First-principles data

SiH2(NEt2)2 adsorbed on a free monolayer of MoS2, with one top S in 16 missing, coverage 0.72 per nm², intact / HSE06-D3//r2SCAN+rVV10 (remark: not checked against measurements; the gap nearly closes, so it's sensitive to the cell and method) / adsorption energy E_ads (negative = exothermic) -1.03 eV
amorphous SiO2 with 4.1 OH per nm², carrying the product of O-H* + RuCp2 → O-Ru(C5H5)* + CpH, reaction Ru(C5H5)* + H2 → RuH(C5H5)* + H* (with that H on an atom that held the fragment), 1.45 nm² cell / HSE06-D3(BJ)//r2SCAN+rVV10 (remark: not checked against measurements; one patch of a glass that a learned potential made; the precursor's own reaction is doubtful; the slab has a lower form) / transition-state energy relative to the adsorbed state 0.86 eV / TS energy relative to separated reactants 0.48 eV / ΔE, separated reactants → adsorbed products 0.35 eV
otherwise uncovered silicon (001) surface with 2×1 periodicity, reaction SnH2* → SnH* + H* (decomposition of an adsorbed fragment; the group's H moves to a surface Si atom that is bonded to its site) bridging neighbouring atoms of two dimers in one row (Si and Si), 2.36 nm² cell / transition-state theory on r2SCAN+rVV10 (remark: this method missed its lab check on barriers; a state with two lone dangling bonds may have a lower, spin-polarized form) / log10(k/s⁻¹) at 400 °C 8.8 / log10(k/s⁻¹) at 600 °C 9.7 / log10(k/s⁻¹) at 800 °C 10.3 / log10(k/s⁻¹) at 1000 °C 10.7
non-crystalline Ga-Zn oxide of metal composition Ga:Zn = 1:1, Zn atom (neighbours O at 1.88, 1.89 and 1.96 Å; nearest metal Ga at 2.89 Å; 3.06 Å from the defect) at an O vacancy (charge +2; the missing O was bonded to 2 Ga and 2 Zn; nearest metals Ga at 2.5 Å, Zn at 2.6 Å, Zn at 3.0 Å, Ga at 3.1 Å and Zn at 3.1 Å) / HSE06 on r2SCAN geometries (remark: such values missed their lab check; a learned potential made the glass) / nuclear quadrupole coupling constant C_Q of ⁶⁷Zn 49.7 MHz / EFG asymmetry parameter η 0.54
La-doped polar orthorhombic Hf0.5Zr0.5O2 (Pca2₁) with La on 12.5% of cation sites and charge-compensating vacancies on 3.12% of O sites, (001) film at 0% biaxial strain, one quasi-random Hf14Zr14La4O62 cell, single domain, axis 1 the long one and 3 along the polarization as counted from fluorite / r2SCAN+rVV10 (remark: not checked against measurements) / effective piezoelectric coefficient d33,f of a clamped film along the film normal -1.60 pm/V
gaseous Mo(Si(OSiH3)3)(OH)F4 / ωB97X-D3(BJ) (remark: a species has a lower, rearranged form) / dipole moment μ 2.71 D
p(2×1)-O/Mo(110) (0.5 ML, threefold hollow), C atom (in C2F3O2; bonded to 2 O and C) of reacted CF3COOH (split into C2F3O2 (on Mo) and H (on Mo)), coverage 0.89 per nm² / r2SCAN on r2SCAN+rVV10 geometries (remark: other products may be lower) / ground-state q_Bader(C) 1.69 e / Bader charge on C in the core-hole state, including the charge of the hole 0.48 e / Bader electrons gained by the adsorbate upon core-hole creation (overestimates the charge transfer) 0.88
the gas-phase protolysis MoH2Cp2 + N2H4 → MoH2(NH2NH)Cp + CpH / ωB97X-D3(BJ) / r_Mo–N (new bond in product 1) 1.93 Å / first-product Mayer bond order for the newly created Mo–N bond 1.26 / charge on Mo in the first product from Hirshfeld population analysis 0.38 e / H-C distance (new bond, second product) 1.11 Å / H-C Mayer BO (bond formed, product 2) 0.92
gaseous GaMe2(nPr), name: dimethyl(propyl)gallium / ωB97M-V//ωB97X-D3(BJ) (remark: the ion is at best metastable) / root-mean-square (RMS) radius of the orbital occupied by the extra electron in the geometry-optimized anion 2.4 Å
LiMgPdSn (#216), r2SCAN structure / r2SCAN with spin–orbit coupling / average Fermi velocity 10.4 ×10⁵ m/s
the gas-phase ligand exchange Pt(CH3)2(cod) + SiH2Cl2 → Pt(CH3)(cod)Cl + SiH2ClCH3, cod: 1,5-cyclooctadiene / ωB97X-D3(BJ) / 298 K reaction entropy at 1 bar 10.5 J/(mol K) / zero-point energy difference (products minus reactants) 1.1 kJ mol⁻¹
the aqueous reaction H3PO4 + SiCl(OH)2(NHSiH3) → SiH3(NH2) + SiCl(OH)2(OP(O)(OH)2), undissociated molecules at 1 mol/L in pure water, no explicit solvent / DLPNO-CCSD(T)/CBS//B3LYP-D4 plus ωB97M-V/SMD solvation (remark: checked against only a few measurements) / ΔG at 25 °C -20.9 kJ mol⁻¹
Cu native-oxide surrogate, Cu2O(100) with 5.6 bridging OH per square nanometer, reaction O-H* + Ru(tmm)(CO)3 → O-Ru(CO)3(tmm·H)* (Ru(tmm)(CO)3 = tricarbonyl(trimethylenemethane)ruthenium) at a full inhibitor layer of butanethiol (bound by BuSH + OH* → C4H9S* + H2O; 5.6 per nm²), less one molecule per cell,, 1.43 nm² cell, gas at 10 Pa / transition-state theory on rev-vdW-DF2//r2SCAN+rVV10 (remark: not checked against measurements; from a constrained structure, not a true saddle; with estimated vibrations) / lg(k/s⁻¹) for the reaction starting from the adsorbed state, 250 °C -32.1
4H-SiC (P63mc), interstitial F next to interstitial O, 4H polytype, charge 0, spin 1/2, about Cs symmetry, nucleus: Si with 4 C at 1.88 to 1.91 Å, 4.6 Å from the atom with the most spin / r2SCAN on HSE06 geometries (remark: this charge is never the stable one; the isotropic part lacks core polarization) / isotropic hyperfine constant a(²⁹Si) -30.0 MHz / A_dip(²⁹Si) (A∥ = A_iso + 2A_dip) -4.86 MHz
wurtzite GaN doped with 16.7% B on the cation sites, stress-free, one quasi-random Ga40B8N48 cell, single domain / r2SCAN+rVV10 (remark: functionals disagree widely) / clamped-ion piezoelectric stress constant e33 -0.90 C/m² / internal-strain term of e33 0.87 C/m²
IGZO (#160), Pt at the In position / r2SCAN with HSE06 band edges + a polaron self-interaction correction (remark: such peaks were too low in GaN) / emission peak energy for radiative hole capture in charge state 0 1.38 eV
hafnium(IV) oxide (#29), Al–H complex (Al_Hf–H_i), charge -2, C1 symmetry, local vibrational mode: the 2nd highest of 3 / HSE06 at r2SCAN's lattice / harmonic mode frequency ω (96-site supercell, Brillouin zone sampled at one point) 1221 cm⁻¹
aqueous [SnF4(OH)2]²⁻ ion, octahedral, singlet / ωB97M-V/SMD//B3LYP-D4 with no outer waters / HOMO energy -10.631 eV / E_LUMO (possibly a diffuse state) 0.562 eV / ΔE_solv (continuum model) -864.5 kJ mol⁻¹ / electric dipole moment μ (centre-of-mass origin) 2.40 D
gas-phase reaction InCl2(NHiPr) → InCl2(NH2) + propene / ωB97M(2)//PBE0-D3(BJ) (remark: not checked against measurements) / ΔH‡ (298 K), one step 285.0 kJ mol⁻¹
the intermediate in the aqueous cleavage of the Ge-O bond of Ge(OH)2F-OGe(OH)3 (a cluster model of GeO2) by OH⁻, 3 further explicit waters, etchant at 1 mol/L, associative path; at this point: adduct / ωB97M-V/SMD//B3LYP-D4 / WBI(Ge–O_leaving) 0.56 / IAO atomic charge at the Ge centre 1.76 e / IAO-derived partial atomic charge on the O being displaced -0.95 e
BaGa4 (#139), r2SCAN structure / PBEsol + Boltzmann transport with a constant mean free path (remark: not checked against measurements) / three-axis-averaged transverse orbital Δρ/ρ(0) at Bℓ = 100 T nm (ℓ the mean free path) 4.6 % / three-axis-averaged transverse orbital Δρ/ρ(0) at Bℓ = 1000 T nm (ℓ the mean free path) 75 % / longitudinal Lorentz-force magnetoresistance Δρ/ρ0 (three-axis mean, B × mean free path = 100 T nm) 2.6 % / longitudinal Lorentz-force magnetoresistance Δρ/ρ0 (three-axis mean, B × mean free path = 1000 T nm) 31 %
CH3NHCHCH2 adsorbed on Ni(111) / optB88-vdW//rev-vdW-DF2 (remark: the same calculation in rev-vdW-DF2 missed its lab check) / E_ads (negative if bound) -1.52 eV / formation energy referenced to gas-phase CH4, NH3 and H2 2.05 eV
MeCp-precovered Ir(111) (1.9 ligands/nm²) with adsorbed O2, 1.61 nm² cell / r2SCAN+rVV10//rev-vdW-DF2 (remark: the same calculation in rev-vdW-DF2 missed its lab check on clean surfaces; the clean surface's cell may differ in width) / E_ads − E_ads(clean surface), positive if weaker -0.16 eV
Au2BaSn2 (#129), r2SCAN structure / PBEsol + Boltzmann transport with a constant mean free path (remark: the same calculation in r2SCAN missed its lab check; so anisotropic that a polycrystal's value can lie far from the mean) / Hall carrier density at 295 K from the absolute value of the average Hall coefficient 2.62 ×10²² cm⁻³ / carrier Hall mobility normalised to a mean free path of 1 nm at 295 K 1.50 cm²/Vs
the gas-phase dissociative electron attachment e⁻ + SbBr3 → SbBr2 + Br⁻ / PBE0-D3(BJ)//ωB97X-D3(BJ) (remark: not checked against measurements) / thermodynamic threshold (T = 0 K) -0.49 eV
gas-phase dissociation SnMe(OMe)⁺ → SnMe + OCH3⁺ (rearranged) / ωB97M-V//ωB97X-D3(BJ) (remark: not checked against measurements) / fragmentation energy at 0 K 2.40 eV
the aqueous cleavage of the Si-H bond of SiH(SiH3)2-H (a cluster model of silicon) by water, 4 further explicit waters, in pure water, associative path / ωB97M-V/SMD//B3LYP-D4 (remark: this method missed its lab check) / ΔGRC relative to isolated reactants (T = 25 °C) 24.7 kJ mol⁻¹ / ΔG of the adduct intermediate with respect to the separate reactants at 25 °C 117.9 kJ mol⁻¹ / relative Gibbs free energy of transition state 2 at 25 °C (Si–H bond cleavage plus 2 H transfers, separated reactants = 0) 123.9 kJ mol⁻¹ / product-complex free energy at 25 °C, referenced to the free reactants -25.6 kJ mol⁻¹
the aqueous reaction HF + Si(SiH3)4 → SiF(SiH3)3 + SiH4, undissociated molecules at 1 mol/L in pure water, no explicit solvent / DLPNO-CCSD(T)/CBS//B3LYP-D4 plus ωB97M-V/SMD solvation (remark: checked against only a few measurements; the continuum hydrates HF too weakly) / ΔG at 25 °C -69.8 kJ mol⁻¹
t-Hf0.5Zr0.5O2 (112) slab in vacuum (P42/nmc, 8 cation layers), indexed on a 3.6 × 3.6 × 5.2 Å cell, Hf and Zr in alternate planes, with 1 × (O replaced by NH) on each face per 37 Å² cell / r2SCAN+rVV10 (remark: the same calculation in HSE06 missed its lab check; it may have no barrier to the lower form; sensitive to the arrangement of H; only metastable; the k-mesh can miss a band edge) / ionisation energy I from bulk Ev at the face with higher E_vac 7.24 eV / ionisation potential from the bulk valence band maximum at the lower-vacuum-level face 6.54 eV
the gas-phase addition MoOF4 + H2 → MoH(OH)F4 / ωB97M-V//ωB97X-D3(BJ) (remark: not checked against measurements) / enthalpy of reaction at 298 K 120.2 kJ mol⁻¹ / Gibbs free energy change for the reaction at 100 °C and 1 bar 159.9 kJ mol⁻¹ / Gibbs free energy change for the reaction at 200 °C and 1 bar 171.0 kJ mol⁻¹ / Gibbs free energy change for the reaction at 300 °C and 1 bar 182.3 kJ mol⁻¹ / Gibbs free energy change for the reaction at 400 °C and 1 bar 193.7 kJ mol⁻¹
GeCl4 adsorbed on bare cubic TaN(100), distorted, coverage 0.65 per nm², intact / r2SCAN+rVV10 (remark: this method missed its lab check; partly dissociated, with a bond stretched by over 18%; the thin slab distorts; the surface is metastable, as it has a lower form; at best metastable, as a reacted form is lower in r2SCAN+rVV10) / adsorption energy E_ads (negative = exothermic) -6.35 eV
polar orthorhombic (Pca21) Hf0.5Zr0.5O2 with Mg on 3.12% of the cation sites and compensating vacancies on 1.56% of the O sites, (001) film at -3% biaxial strain, one quasi-random Zr16Hf15MgO63 cell, lowest unconstrained path found for polarization reversal in 32 formula units / HSE06 on r2SCAN+rVV10 geometries (remark: not checked against measurements; the path passes a structure below both polar states) / switching barrier Eb 28.9 meV per formula unit